Calculated properties

Compound	Symmetry	Theory	Result	measured
SrCuGa₂Sn	Imm2	SevenNet-l3i5 (machine-learned potential)	shear modulus (Hill average) 16.08 GPa; Young's modulus (Hill average) 43.86 GPa; Poisson's ratio (Hill average) 0.363; longitudinal speed of sound in a polycrystal 3.489 km/s; transverse speed of sound in a polycrystal 1.616 km/s; elastic Debye temperature 193.2 K	-
langasite-type Ca₃Al₃Si₂NbO₁₄	-	SevenNet-l3i5 (machine-learned potential)	shear modulus (Hill average) 41.90 GPa; Young's modulus (Hill average) 110.3 GPa; elastic constant C11 143.5 GPa; elastic constant C12 65.54 GPa; elastic constant C13 72.30 GPa; elastic constant C33 211.3 GPa	-
Cu₄Zn₂Sn₂SeS₇	Pm	DFT (PBEsol)	shear modulus (Hill average) 30.06 GPa; Young's modulus (Hill average) 79.80 GPa; highest zone-centre vibration of the computed cell 344.0 cm⁻¹; energy of mixing from Cu2ZnSnS4 and Cu2ZnSnSe4 in the Pmn21 structure 2.820 meV/atom; Poisson's ratio (Hill average) 0.327; longitudinal speed of sound in a polycrystal 4.911 km/s	-
Lu₃InS	Pm-3m	PET-MAD-S 1.6 (machine-learned potential)	shear modulus (Hill average) 43.39 GPa; Young's modulus (Hill average) 111.1 GPa; elastic constant C11 188.5 GPa; elastic constant C12 32.12 GPa; elastic constant C44 28.61 GPa; Poisson's ratio (Hill average) 0.280	-
KRbMg₂Ag₂Te₄	C222	DFT (PBEsol)	shear modulus (Hill average) 9.98 GPa; Young's modulus (Hill average) 26.24 GPa; highest zone-centre vibration of the computed cell 255.7 cm⁻¹; energy of mixing from RbMgAgTe2 and KMgAgTe2 in the I-4m2 structure 0.643 meV/atom; Poisson's ratio (Hill average) 0.314; longitudinal speed of sound in a polycrystal 2.733 km/s	-
CoGa	R-3m	PET-OMAD-S (machine-learned potential)	shear modulus (Hill average) 61.05 GPa; Young's modulus (Hill average) 164.7 GPa; elastic constant C11 214.0 GPa; elastic constant C12 165.2 GPa; elastic constant C44 110.9 GPa; highest zone-centre vibration of the computed cell 256.6 cm⁻¹	-
RhAl₃	Pm-3m	PET-OMat-S (machine-learned potential)	shear modulus (Hill average) 50.79 GPa; Young's modulus (Hill average) 135.8 GPa; elastic constant C11 208.2 GPa; elastic constant C12 103.8 GPa; elastic constant C44 49.86 GPa; Poisson's ratio (Hill average) 0.337	-
ZnHgPb₂O₆	R3	DFT-LDA	shear modulus (Hill average) 46.35 GPa; Young's modulus (Hill average) 125.6 GPa; highest zone-centre vibration of the computed cell 561.0 cm⁻¹; energy of mixing from ZnPbO3 and HgPbO3 in the R3c structure 12.24 meV/atom; Poisson's ratio (Hill average) 0.355; longitudinal speed of sound in a polycrystal 4.549 km/s	-
SrBaZnN₂	I4mm	SevenNet-l3i5 (machine-learned potential)	shear modulus (Hill average) 19.26 GPa; Young's modulus (Hill average) 51.21 GPa; elastic constant C11 78.66 GPa; elastic constant C12 24.36 GPa; elastic constant C13 37.90 GPa; elastic constant C33 102.0 GPa	-
Sr2SF2	I4/mmm	DFT (PBEsol)	shear modulus (Hill average) 21.46 GPa; Young's modulus (Hill average) 57.30 GPa; elastic constant C11 123.4 GPa; elastic constant C12 20.69 GPa; elastic constant C13 29.28 GPa; elastic constant C33 115.6 GPa	-
SnGeS₄	P-42c	PET-OMat-S (machine-learned potential)	shear modulus (Hill average) 10.76 GPa; Young's modulus (Hill average) 27.81 GPa; elastic constant C11 36.64 GPa; elastic constant C12 8.81 GPa; elastic constant C13 19.61 GPa; elastic constant C33 33.19 GPa	-
magnesium oxide	F-43m	DFT (PBEsol)	shear modulus (Hill average) 45.95 GPa; Young's modulus (Hill average) 122.5 GPa; elastic constant C11 148.0 GPa; elastic constant C12 109.2 GPa; elastic constant C44 80.80 GPa; highest zone-centre vibration of the computed cell 523.2 cm⁻¹	MgO (cubic, Fm-3m): Young's modulus 320 GPa; MgO (periclase, Fm-3m): shear modulus 130.8 GPa (298 K)